First-principles data

We ran harmonic transition-state theory on optB88-vdW//rev-vdW-DF2 on CH3CH2I* dissociation to CH2CH2I* and H* on the Ru(0001) surface with 1.9 preadsorbed EtCp ligands per nm² (A = 1.59 nm²) (remark: the same calculation in rev-vdW-DF2 missed its lab check on clean surfaces' barriers; the saddle is mainly another motion than the bond's breaking; may be too fast, as any rise to the separated fragments isn't counted; a reactant or product has no intact minimum; further bonds break past the saddle) and found that its log10 of the forward rate constant in s⁻¹ at 200 °C is 12.8, its log10 of the forward rate constant in s⁻¹ at 300 °C is 12.9 and its log10 of the forward rate constant in s⁻¹ at 400 °C is 12.9.

We ran r2SCAN+rVV10 on a (001)-stacked superlattice of MgO and BeO, both in the sodium chloride structure (2 and 1 cation planes in turn, stress-free, space group Cc, pseudocubic axes a ≤ b) (remark: not checked against measurements; the rock-salt cell is probably only metastable; functionals give different forms of the rock-salt cell; functionals give different space groups) and found that its lattice parameter a is 4.147 Å, its unit cell parameter b is 4.204 Å, its lattice constant c is 4.131 Å, its cell volume per formula unit is 18.00 Å3 and its maximum absolute deviation of the lattice angles α, β, γ from 90° is 0.9 °.

We ran rev-vdW-DF2 on a 2-atom Ir cluster on CH3-terminated Si(111), with one CH3 per top-layer Si atom (lowest-energy isomer identified, without surface reaction) (remark: the same calculation in r2SCAN+rVV10 missed its lab check; rests on an intact structure that is metastable against reacting with the surface) and found that its E_form per atom (vs. bulk metal) is 4.93 eV and its cluster binding energy per atom with respect to atoms in vacuum (> 0 if bound) is 2.78 eV.

We ran r2SCAN on a W_i center in 4H-SiC (total magnetization (μB): 0 for q = +2, 1 for q = +1) (remark: such energies were too low in their lab check) and found that its vertical emission energy for radiative electron capture at charge state +2 is 1.32 eV, its vertical defect-to-conduction-band transition energy, initial charge +1 is 2.17 eV, its vertical PL energy, valence band hole captured by the defect at q = +1 is 0.44 eV and its vertical photoionization energy for hole emission from charge state +2 is 1.29 eV.

We ran HSE06 on r2SCAN+rVV10 geometries on wz-Al0.75Sc0.25N containing compensating V_cation (4.17% of cation sites) and V_N (4.17% of N sites) (zero stress, one Al34Sc12N46 special quasirandom structure (SQS)) (remark: this method missed its lab check) and found that its calculated electronic band gap (counting any defect levels) is 2.7 eV.

We ran PBEsol on HSE06 geometries on a Ge_Si-O_N pair in beta-Si3N4 (charge 0, spin 1/2, on the N site with 3 Si at a mean 1.73 Å, about Cs symmetry, nucleus: Si with 4 N at 1.71 to 1.74 Å, 2.9 Å from the atom with the most spin, mean of 2 alike) (remark: this charge is never the stable one) and found that its atomic spin population (Voronoi partitioning) is 0.002 electrons.

We ran HSE06-D3(BJ)//r2SCAN+rVV10 on bis(ethylcyclopentadienyl)ruthenium adsorbed on a full inhibitor layer of trimethoxy(propyl)silane (bound by Si(nPr)(OMe)3 + H* → SiC5H13O2* + CH4O; 2.0 per nm²) on amorphous WO3 with 4.1 OH/nm² (model of the native oxide on W) (supercell area of 1.46 nm²) (remark: not checked against measurements; one patch of a glass that a learned potential made) and found that its molecular adsorption energy (negative if bound) is -0.88 eV.

When the electron-attachment-induced fragmentation of vapor-phase RuO2F into RuO2⁻ and neutral F is calculated with ωB97M-V//ωB97X-D3(BJ) (remark: not checked against measurements), the thermochemical onset at 0 K is 1.60 eV.

When a Se_O center in monoclinic HfO2 (P21/c, #14) (O site with 4 Hf ligands, mean bond length 2.20 Å, net spin moment 0 μB when the charge is +6 and 1 μB when it is +5, metastable geometry at charge +6) is calculated with DD-r2SCAN (remark: it has rearranged away from the named sites; a lower electronic state was found; one charge is never the lowest (negative U); an unsure charge correction; such values missed their lab check), the vertical emission energy for radiative electron capture at charge state +6 is 2.38 eV.

We ran rev-vdW-DF2 on pseudomorphic Re on bare cubic TaN(100) (remark: the same calculation in r2SCAN+rVV10 missed its lab check on wetting; depends on the slab's thickness, as the crystal is unstable; includes a change of the substrate itself; a soft, vacancy-free slab, unlike the real crystal; the slab's layers can slide, which moves energies by 0.2 eV) and found that its ΔE per atom for adding monolayer 1 from unstrained bulk metal (< 0 for wetting) is 1.80 eV, its excess surface energy of the monolayer-covered substrate over the bare substrate, bulk-metal reference is 3.00 J m⁻² and its Eb(1 ML) = (E_slab + N E_atom − EML/slab)/N is 6.28 eV.

When a C atom (bonded to 3 H and N; one of 4 alike) of intact adsorbed SiMe2(NMe2)2 on bare AlN(10-10) surface (at a coverage of 1.08/nm²) is calculated with r2SCAN ΔSCF on r2SCAN+rVV10 geometries (remark: not checked against measurements; at best metastable, as a reacted form is lower), the C 1s core-level binding energy minus that of C bonded to 3 H and one N in SiMe2(NMe2)2(g) is 0.49 eV, the ΔBE_initial(C 1s) vs. C bonded to 3 H and N in SiMe2(NMe2)2(g) is 1.78 eV and the final-state screening contribution to the C 1s core-level shift vs C bound to 3 H and one N in gaseous bis(dimethylamino)dimethylsilane is -1.29 eV.

We ran r2SCAN+rVV10 on a lone Ru ad-atom directly on InP(110), with no layer in between and found that its d_min(adatom–P) at the saddle point of the lowest-energy hopping path is 2.27 Å, its adatom height at the transition state of the easiest hop, relative to the clean surface's outermost atom is -0.34 Å, its Bader charge at the saddle point for the most favorable hop is -0.02 e and its absolute Hirshfeld spin moment of the adatom at the saddle point of the easiest hop is 1.53 μB.

We ran RPBE//r2SCAN+rVV10 on the removal of one surface atom as Cu(g) on Cu(111) surface carrying 13.7 adsorbed sulfur atoms per nm², with no termination before adsorption (cell area 0.66 nm²) (remark: not checked against measurements; a rebuilt layer, which a real surface needn't reach; an upper bound) and found that its ΔE_rem (minimum over sites found, any ligands supplied by the surface) is 3.01 eV.

When a Ga atom (bonded to 4 O; 3.17 Å from the defect) at an O vacancy holding one H (charge -1; as H on metal; the missing O was bonded to 2 Ga and 1 Zn; nearest metals In at 1.8 Å, Zn at 2.1 Å, Ga at 2.7 Å, In at 3.0 Å and Ga at 3.1 Å) in amorphous In-Ga-Zn oxide (In:Ga:Zn = 1:1:2) is calculated with r2SCAN (remark: not checked against measurements; a learned potential made the glass; it may ionize in a larger cell; metals trap two of the electrons, and in HSE06 such forms are almost never as stable as charge +1; without the cell's charged background, about 0.2 eV higher per unit of positive charge; with the core hole its sign may differ), the initial-state contribution to the Ga 1s binding energy shift from the average over Ga atoms in the defect-free film is -0.21 eV and the initial-state Ga 1s core-level binding energy shift relative to the same atom in the defect-free structure is 0.28 eV.

When pseudomorphic Pd/Pt(100) is calculated with RPBE (remark: the same calculation in r2SCAN+rVV10 missed its lab check on wetting), the Eb(1 ML) = (E_slab + N E_atom − EML/slab)/N is 3.29 eV and the ΔE_bury per atom (first ML beneath one substrate layer) is 0.14 eV.

We ran ωB97M-V//ωB97X-D3(BJ) on BCl(PH3)⁺ formation from gas-phase BCl2(PH3) (e⁻ + BCl2(PH3) → BCl(PH3)⁺ + Cl + 2e⁻) (remark: not checked against measurements) and found that its thermochemical onset at 0 K is 11.31 eV.

When the gas-phase dissociation AsClBr⁻ → AsCl + Br⁻ is calculated with ωB97M-V//ωB97X-D3(BJ) (remark: not checked against measurements; a ground state's spin is unsure), the ΔE of dissociation at 0 K is 1.15 eV.

When vacant O site in amorphous In–Ga–Zn oxide (In:Ga:Zn = 10:1:1) (S4 (177-atom structural model)) is calculated with HISS (remark: a learned potential made the glass; not checked against measurements; a lower path may be missing), the long-range migration barrier from the lowest-energy site, charge state +2 is 1.33 eV.

We ran DD-r2SCAN on a Vac_O-H_i pair in bixbyite In2O3 (spin state with total moment 1 μB for defect charge +2 and 0 μB for defect charge +1, metastable form of the defect at charge +2) (remark: one charge is never the lowest (negative U); the pair isn't bound at some charges; one vibration describes it poorly; such values missed their lab check) and found that its effective harmonic phonon energy of the q = +2 potential energy curve in the +2/+1 configuration coordinate diagram is 98 meV and its effective harmonic phonon energy of the q = +1 potential energy curve in the +2/+1 configuration coordinate diagram is 55 meV.

We ran HSE06 on a Cu_Zn-Vac_O pair in ZnO (minimum-energy configuration at every charge state) (remark: not checked against measurements) and found that its lowest principal value of the elastic dipole tensor for q = -1, EF = E_VBM (positive = expansive) is -11.2 eV, its intermediate principal double-force moment of the defect (elastic dipole, positive = expansive), charge -1, Fermi level at the top of the valence band is -9.7 eV and its largest principal value of the elastic dipole tensor in charge state -1 with the Fermi level at the VBM (positive for lattice expansion) is -7.9 eV.

We ran r2SCAN+rVV10//rev-vdW-DF2 on the reaction NbCp(CO)3* → Nb(CO)3* + (Cp)* on Si-terminated NbSi2(10-12) (remark: the same calculation in rev-vdW-DF2 missed its lab check; the surface itself rearranges; the saddle has no imaginary mode on a rigid slab; the barrier may be too low, as DFT didn't follow the whole path; the barrier may be far too high, as the path may not begin at the reactant's lowest pose; DFT didn't follow the whole path) and found that its forward activation barrier from the adsorbed reactant is 1.73 eV.

We ran HSE06 on a K_Ge center in Ge (atoms exchanged with reservoirs of the pure elements) (remark: an unsure finite-size correction; not converged with the cell's size; not checked against measurements) and found that its E_form (EF at midgap) is 3.94 eV, its most stable charge state with the Fermi level at midgap is -1 e, its formation energy in the -1 charge state with the Fermi level at the valence band maximum is 4.32 eV, its formation energy in the -2 charge state with the Fermi level at the valence band maximum is 4.86 eV and its formation energy in the -3 charge state with the Fermi level at the valence band maximum is 5.54 eV.

We ran PBEsol on P42/nmc tetragonal ZrO2, Y on 6.25% of cation sites, compensating O vacancies on 1.56% of O sites (film constrained in plane to the (111) net of the polar phase, biaxially strained by -3%, own lowest-energy orientation, alloy modeled by one Zr30Y2O63 SQS) (remark: not checked against measurements; the tetragonal cell is distorted, and is tetragonal only on average) and found that its min(apc, bpc, cpc) is 5.110 Å, its intermediate-length cell edge in the pseudocubic setting is 5.128 Å and its maximum pseudocubic lattice parameter is 5.256 Å.

We ran r2SCAN on an O atom (bonded to 1 In and 2 Ga; 2.42 Å from the defect) at an O vacancy (charge 0; the missing O was bonded to 4 Ga; nearest metals Ga at 1.8 Å, Ga at 2.1 Å, Ga at 2.3 Å, Ga at 2.3 Å and Ga at 3.2 Å) in In-Ga-O in the amorphous phase (In:Ga at. ratio 1:2) (remark: such values missed their lab check; a learned potential made the glass) and found that its ¹⁷O quadrupolar coupling constant C_Q is 3.95 MHz and its EFG asymmetry parameter η is 0.67.

When the band of the antisymmetric deformation of CH3 bonded to O (mixed with the antisymmetric deformation of CH3 bonded to C; 2 modes per cell) at the reacting site after the step O-H* + Hf(MeCp)2Me(OMe) → O-Hf(MeCp)2(OMe)* + CH4 on hydroxylated α-Al2O3(0001), with 15.3 bridging OH per nm² (1.4 nm² cell) is calculated with r2SCAN+rVV10 (remark: the product may have lower forms), the band composition (share of the assigned motion) is 57 %.

When Pt in place of one Ru atom 0.2 Å below the Ru/Si-terminated CsCl-type RuSi(110) surface is calculated with BEEF-vdW on rescaled rev-vdW-DF2 geometries (remark: the same calculation in rev-vdW-DF2 missed its lab check on pure metals), the substitution energy of Pt for Ru relative to bulk Pt and bulk Ru is -0.18 eV and the solute segregation energy (zero at the corresponding site 4.2 Å deep, negative where this site is more stable) is -0.98 eV.

When an undercoordinated Si atom with three Si neighbours near the interface of a HfO2/SiO2 stack on Si(001) (0.4 Å into the Si from interface 1, the upper (001) face of Si against SiO2, total charge +1, reaction: Si-H + H on an anion → bare Si + H2) is calculated with HSE06 + transition-state theory with a kT/h prefactor (remark: one path at one site in one model; the reactants have a lower arrangement; this method missed its lab check), the log10 of the zero-point-energy-corrected forward reaction frequency in Hz (s⁻¹) at 125 °C is 0.4 and the log10 of the zero-point-energy-corrected forward reaction frequency in Hz (s⁻¹) at 400 °C is 5.7.

We ran r2SCAN on a free-standing 0.63 nm thick (110) film of RhAl (Pm-3m) (3 atomic layers, with 8 Cl atoms/nm² adsorbed in an ordered layer on the top face, 300 K, current along [001]) (remark: not checked against measurements; the adsorbed atoms are so close that they probably repel and overlap) and found that its ballistic conductance per unit width for a Fermi level shift of -0.2 eV is 5.43 G₀/nm, its ballistic conductance per unit width for a Fermi level shift of -0.1 eV is 5.52 G₀/nm, its ballistic conductance per unit width for a Fermi level shift of +0.1 eV is 5.87 G₀/nm and its ballistic conductance per unit width for a Fermi level shift of +0.2 eV is 5.89 G₀/nm.

When SiClCH3(a) → CH3(a) + SiCl(a) on the cobalt (0001) surface is calculated with RPBE//rev-vdW-DF2 (remark: not checked against measurements), the energy change of the surface reaction, each species adsorbed on its own is 0.28 eV.

When the reaction C2H3O2* + H2O → AcOH + OH* at a full inhibitor layer of acetic acid (bound by AcOH + OH* → C2H3O2* + H2O; 3.9 per nm²) on amorphous Ta2O5 with 4.7×10¹⁴ OH/cm² (supercell area of 1.27 nm²) is calculated with r2SCAN+rVV10 (remark: one patch of a glass that a learned potential made; the reference surface relaxed to a lower form; the slab has a lower form), the Bader charge of the reacting Ta atom at the transition state is 3.08 e, the Bader charge of the reacting C atom at the transition state is 1.68 e and the Bader charge of the reacting H atom at the transition state is 0.65 e.

We ran HISS on a N_O center in α-quartz SiO2 (P3221, #154) (total magnetization (μB): 1 for q = 0, 0 for q = -1) (remark: such values missed their lab check) and found that its emission FWHM at 0 K for electron capture in charge state 0 is 0.74 eV and its full width at half maximum of the emission band at 0 K for hole capture at charge -1 is 0.74 eV.

When one W atom on unsupported monolayer h-BN with a di-vacancy defect (adatom binding site, substrate supercell of 70 atoms) is calculated with HSE06+rVV10 on r2SCAN+rVV10 geometries, the energy of the highest occupied state referenced to the atom-side vacuum level is -4.75 eV and the LUMO energy relative to the vacuum level on the atom's side is -2.78 eV.